Computed values

formula  system  theory  excitation energy from the lowest to the next electron configuration found at 0.4 Å [eV]  excitation energy from the lowest to the next electron configuration found at 0.45 Å [eV]  excitation energy from the lowest to the next electron configuration found at 0.5 Å [eV]  excitation energy from the lowest to the next electron configuration found at 0.8 Å [eV]  excitation energy from the lowest to the next electron configuration found at 0.9 Å [eV]  excitation energy from the lowest to the next electron configuration found at 1 Å [eV]
isolated neutral Si–Hf atom pair  putative electronic ground state  scalar-relativistic r²SCAN  0.27  0.76  0.01  0.04  0.69  0.52